compound	symmetry	case	functional	remark	magnetic moment per atom [μB/atom]
Mo1 Nb1 Se1 Te3	P3m1	+3% biaxial strain in the (0001) plane, other dimensions held	N12-SX	-	0.1
Al1 Co2 Ni1	P4/mmm	at 6 GPa	r²SCAN	-	0.8
Cu1 Ni3	P4/mmm	-	mBEEF	-	0.5
Ag1 Eu1 F1 Te1	P4/nmm	-	LDA+U	-	1.7
hexagonal InFeO3	P63/mmc	at 6 GPa	WC	not the ground state	0.9
Mn1 Si2	Fm-3m	-	HSE	-	0.8
Co2 Ni1 Ti1	Cmmm	-	GGA-PBEsol	-	0.4
FeRh2In	Fm-3m	-	HSE	-	1.2
Br6 Ti1 V1	P-31m	-	HSE06+D3(BJ)	-	0.0
Co4 Pt1	Immm	-	vdW-DF-cx	-	1.4
Au3 Cu1 F8	C2/m	-	rVV10	-	0.0
CaInVF6	P312	-1.5% uniaxial strain along [0001]	r2SCAN+rVV10	-	0.2